Within DFT-HSE06, an Y-on-Sn substitution in rutile stannic oxide [P4_2/mnm, tetragonal] (N↑ − N↓ equivalent to 1 μB at q = 0 and 0 μB at q = -1) (remark: such energies were too low in their lab check) is found to have a vertical transition energy for radiative electron capture, initial charge state 0 of 1.04 eV and a vertical photoionization energy for hole emission from charge state 0 of 1.82 eV.

Within RPBE on r2SCAN geometries, Pd diffusion via vacancies in PtAl2 (platinum dialuminide) [Fm-3m, cubic] (replacing aluminum, with an aluminum-site vacancy as its partner) (remark: not checked against measurements) is found to have a binding energy of the solute–vacancy pair (positive values mean binding) of 0.54 eV.

Within harmonic transition-state theory on r2SCAN+rVV10//rev-vdW-DF2, the reaction Ni(tmeda)Cl2* → Ni(CH3N(CH3)CH2CHN(CH3)CH3)Cl2* + H* on Al/Ni-terminated NiAl(110) precovered with 21.9 Ni per nm² (1.64 nm² cell, tmeda: tetramethylethylenediamine) (remark: the same calculation in rev-vdW-DF2 missed its lab check on clean surfaces' barriers; may include the slab's own magnetism; the barrier may be too low, as DFT didn't follow the whole path; may be too fast, as any rise to the separated fragments isn't counted; may be bound too weakly, as this method favours another spin) is found to have a log10 of the fraction of gas-phase collisions with the surface that lead to reaction at 300 °C of 0.0.

A Ga atom (bonded to 4 O; 3.89 Å from the defect) at an O vacancy (charge 0; the missing O was bonded to 1 In and 2 Ga; nearest metals Ga at 1.4 Å, In at 1.7 Å, Ga at 2.6 Å, Ga at 3.5 Å and Ga at 3.5 Å) in amorphous In-Ga oxide (In:Ga = 1:5) was studied in LAK on r2SCAN geometries (remark: such values missed their lab check; a learned potential made the glass; includes a lasting rearrangement of the glass; the sign means little, as η is near 1), where its gallium-71 quadrupolar coupling C_Q equals 14.3 MHz.

Au on Si's site next to In on Si's site in diamond cubic Si [Fd-3m] (charge +1, spin 1/2, about Cs symmetry, nucleus: Si with 4 Si at 2.33 to 2.36 Å, 6.19 Å from the atom with the most spin, mean of 2 alike) was studied in DFT-HSE06, where its N↑ − N↓ in the atom's Voronoi cell equals 0.026 electrons, its s-orbital spin population in the atom's PAW sphere equals 0.001 electrons, its local p-channel spin population (PAW-sphere projection) equals 0.011 electrons and its atomic d spin population ρ_d (PAW sphere) equals 0.001 electrons.

the gas-phase reaction Hf(CH3)2Cp2 + SiH3OSiOSiH3 → Hf(Si(CH3)(OSiH3)2)(CH3)Cp2 (second reactant: a molecular model of a twofold Si, which is a silylene; surface modeled: silica) was studied in ωB97X-D3(BJ), where its Δ‡S at 298 K and 1 bar (singlet PES, referenced to separated reactants) equals -202.5 J/(mol K) and its ZPE correction to the singlet barrier height measured from the isolated reactants equals 6.4 kJ/mol.

An O atom (neighbours Ga at 1.87 Å (which has 4 O), Ga at 1.92 Å (4 O), In at 2.13 Å (4 O); 4.08 Å from the defect) at an O vacancy holding one H (charge 0; as H on metal; the missing O was bonded to 4 In; nearest metals In at 2.0 Å, In at 2.3 Å, In at 2.4 Å, Ga at 3.4 Å and Ga at 3.6 Å) in amorphous In-Ga oxide (In:Ga = 1:2) was studied in HSE06 on r2SCAN geometries (remark: not checked against measurements; a learned potential made the glass; it may ionize in a larger cell; this form is never the stable one in HSE06), where its isotropic ¹⁷O hyperfine constant a_iso equals -167 MHz, its ¹⁷O hyperfine tensor eigenvalue closest to zero equals -161 MHz, its intermediate-magnitude principal value of the ¹⁷O hyperfine tensor equals -162 MHz and its largest-magnitude principal component of the oxygen-17 hyperfine interaction equals -179 MHz.

Within DFT-HSE06, a Cr-on-Cd substitution in ordered Mg0.75Cd0.25Te [P-43m, cubic] (ordered compound, μ_i set to the pure elements) (remark: a hybrid suits this metal reservoir poorly; not checked against measurements) is found to have a defect formation energy at mid-gap of 0.70 eV, a most stable charge state with the Fermi level at midgap of 0.00 e, an energy of formation for net charge +1 with the electron chemical potential at the VBM of 0.42 eV, an energy of formation for net charge 0 with the electron chemical potential at the VBM of 0.70 eV and an energy of formation for net charge -1 with the electron chemical potential at the VBM of 2.57 eV.